Calculated properties

a-InGaZnO₄ cooled at a rate of 270 × 10¹² K/s, Zn atom (bonded to 4 O; 3.61 Å from the defect) at interstitial H (charge -1; as H on metal; nearest metals Ga at 1.6 Å, Ga at 2.0 Å, In at 2.6 Å, Zn at 3.5 Å and Zn at 3.5 Å) by HSE06 on r2SCAN geometries (remark: such values missed their lab check; a learned potential made the glass; usually not the lowest form at this charge) => C_Q (e²qQ/h) of ⁶⁷Zn 14.4 MHz